First-principles data

LDA (VWN) run on B2NP (P-3m1) finished: calculated band-gap energy = 0.00 eV
PBEsol run on PdAgCuSb (P3m1) finished: volume per atom = 17.2 A^3/atom